fluorite-type PtGa2 [Fm-3m] was studied in RPBE, where its near-Fermi-level density of states (DOS, window half-width ≈ 0.2 eV) equals 0.435 states/eV per atom, its average Fermi velocity equals 9.430 10⁵ m/s, its arithmetic mean of the Voigt and Reuss shear moduli equals 21.74 GPa, its VRH-averaged elastic modulus E equals 60.76 GPa, its elastic stiffness coefficient c11 equals 120.1 GPa and its elastic stiffness coefficient c12 equals 88.48 GPa.

Within PET-OMAD-S (machine-learned potential), C15 Rh2Sr is found to have an arithmetic mean of the Voigt and Reuss shear moduli of 43.88 GPa, a VRH-averaged elastic modulus E of 117.9 GPa, an elastic stiffness coefficient c11 of 176.3 GPa, an elastic stiffness coefficient c12 of 100.4 GPa, an elastic stiffness coefficient c44 of 48.37 GPa and a polycrystalline Poisson's ratio ν (Hill average) of 0.344.

Within PBE, rock-salt LaP [Fm-3m] (remark: doubtful) is found to have a near-Fermi-level density of states (DOS, window half-width ≈ 0.2 eV) of 0.096 states/eV per atom.

Within PBEsol, D022 TaAl3 [I4/mmm] is found to have a near-Fermi-level density of states (DOS, window half-width ≈ 0.2 eV) of 0.155 states/eV per atom, an average Fermi velocity of 3.452 10⁵ m/s, an orientationally averaged unscreened plasma frequency of 1.974 eV, an in-plane Drude plasma frequency of 1.938 eV, a ħω_p,c of 2.045 eV and an orientationally averaged ρλ figure of merit of 49.69 10⁻¹⁶ Ω m².

Within PBE, CdBeSSe [P3m1] (-1.2% biaxial strain in the (0001) plane) is found to have a theoretical band gap of 1.0 eV.

SrLa [P4/mmm] was studied in PBEsol, where its calculated density equals 4.556 g/cm^3, its average nearest-neighbour interatomic distance equals 3.752 Å, its average distance from Sr to its 12 nearest neighbors equals 3.887 Å and its average distance from La to its 12 nearest neighbors equals 3.887 Å.

AlBN2 [P3m1] (+1.2% biaxial strain in the (10-10) plane) was studied in PBEsol on HSE06 bands+SOC, where its spherically averaged electron mobility μn (300 K) equals 116.3 cm2/V·s, its mean μe in the strained plane at 300 K equals 132.0 cm2/V·s and its out-of-plane electron mobility at 300 K under in-plane strain equals 84.85 cm2/V·s.

zinc-blende CdTe [F-43m] (+3% biaxial strain in the (001) plane, other dimensions held) was studied in LDA, where its softest optical mode frequency at q = 0 (negative if unstable) equals 132.6 cm⁻¹.